First-principles data

| Formula | Space group | System | Theory | Remark | Result | experiment |
|---|---|---|---|---|---|---|
| RhIrP(110) | F-43m, no. 216 | - | r2SCAN | on (110), O next to Ir and Rh, H to Ir | Ea(H2O(g) dissociative adsorption, r2SCAN) 0.10 eV; dissociation barrier of adsorbed H2O (r2SCAN) 0.59 eV; ETS for H2O dissociation in r2SCAN 0.1 eV | - |
| CeTbSe3 | Fddd | neutral Tb vacancy, Tb-rich | r2SCAN | - | formation energy E_f 4.8 eV | - |
| Co20B7(001) | I4, no. 79 | slab: large | RPBE | - | adsorption energy of atomic nitrogen at the GGA-RPBE level -1.15 eV; adsorption energy of atomic oxygen at the GGA-RPBE level -0.74 eV; RPBE adsorption energy difference E_ads(N) − E_ads(O) -0.41 eV | - |
| delafossite AgRhO2(01-12) | R-3m, no. 166 | - | r2SCAN | - | H2 adsorption energy ΔE_ads in the molecular state from r2SCAN -0.64 eV | - |
| SnNb2O7 | C2/c, no. 15 | - | HSE06 | - | calculated band gap Eg 4.3 eV | - |
| LuY9Co8Al6 | Pm | - | r2SCAN | - | magnetic moment per atom 0.0 Bohr magnetons per atom | - |
| Mg3HfPd4Cd2(100) | C2/m, no. 12 | sites: 2 | RPA, on RPBE's structures | relaxed again to a volume 9% larger than its try's | hydrogen adsorption energy in the random phase approximation -0.16 eV | - |
| GeSi2C3 | Cmc21 | - | HSE06+D3 | - | calculated band gap Eg 3.2 eV | - |
| Ca2AgReO6(11-2) | P21/c, no. 14 | - | r2SCAN | - | surface energy γ 0.8 J m⁻² | - |
| Lu5TaN6 | C2/m, no. 12 | - | r2SCAN | - | ρ 12.56 g/cc; ΔE vs. competing phases 27 meV/atom; crystal binding energy relative to isolated atoms 6.79 eV atom⁻¹; density of states at the Fermi energy 0.19 per eV per atom | - |
| Y6Ni23 | P3m1 | (01-11) surface | r2SCAN | - | surface energy γ 1.9 J m⁻² | - |
| ReB2-type MnB2 | - | - | r2SCAN | - | enthalpy of formation -0.2 eV atom⁻¹ | MnB2 (hexagonal, P6/mmm): formation enthalpy -94.1 kJ/mol (298.15 K) |
| FeInV2O8 | Pnnm, no. 58 | - | r2SCAN+U | the magnetic order is undecided | highest magnetic moment on any atom 4.04 μB; saturation magnetic polarisation Js 0.38 T; min(E_non-FM) − EFM -1 meV per magnetic atom | - |
| MnSe | P63mc | - | r2SCAN+rVV10 | - | highest magnetic moment on any atom 4.24 μB; saturation magnetic polarisation Js 0.00 T; min(E_non-FM) − EFM -133 meV per magnetic atom | - |
| LiBaMgAlSiN4 | P42 | (100) surface | r2SCAN+rVV10 | - | surface energy γ 1.2 J m⁻² | - |
| Ca3Fe2Hf2SiO12 | I41/acd, no. 142 | - | a search for hops corrected in HSE06 (with a learned potential, which alone relaxed some or all structures) | - | lowest barrier to long-range interstitial H migration with the HSE06 hybrid functional 0.89 eV | - |